First-principles data

| formula | system | theory | remark | result |
|---|---|---|---|---|
| reaction Rh(C2H4)2(acac)* + H* → Rh(C2H4)2* + Hacac* on Rh(111) precovered with 10.2 H per nm² | 1.57 nm² cell, Hacac: acetylacetone (enol), acac: acetylacetonate | harmonic transition-state theory on optB88-vdW//rev-vdW-DF2 | the same calculation in rev-vdW-DF2 missed its lab check on clean surfaces' barriers; only an estimate, as no saddle converged; may be too fast, as any rise to the separated fragments isn't counted | log₁₀(k_1/s⁻¹), forward step, per site with θ = 1 for each adsorbed reactant, T = 200 °C 4.3; log₁₀(k_1/s⁻¹), forward step, per site with θ = 1 for each adsorbed reactant, T = 300 °C 6.3; log₁₀(k_1/s⁻¹), forward step, per site with θ = 1 for each adsorbed reactant, T = 400 °C 7.6 |
| *Al(C₂H₅)F₂ → *Al(C₂H₅)F + *F on the Al/Ru-terminated RuAl(110) facet | - | harmonic transition-state theory on optB88-vdW//rev-vdW-DF2 | the same calculation in rev-vdW-DF2 missed its lab check on barriers | log10 of the forward rate constant in s⁻¹ at 200 °C 7.8; log10 of the forward rate constant in s⁻¹ at 300 °C 8.7; log10 of the forward rate constant in s⁻¹ at 400 °C 9.4; log10 k_b (s⁻¹ per site, unit coverages) at 300 °C 12.4; common logarithm of the reaction probability per molecule striking the surface from the gas at 300 °C 0.0 |